clean buckled-dimer Si(100)-p(2×2), reaction SiMe3(NMe2) → SiMe3* + NMe2* (dissociative adsorption), 1.18 nm² cell
functional: r²SCAN+rVV10
Si-Si distance at the transition state (a bond that the reaction forms): 2.66 Å
N-Si distance at the transition state (a bond that the reaction forms): 1.85 Å
Si-N distance at the transition state (a bond that the reaction breaks): 2.32 Å
lower bound on the transition state's imaginary frequency: 147 cm-1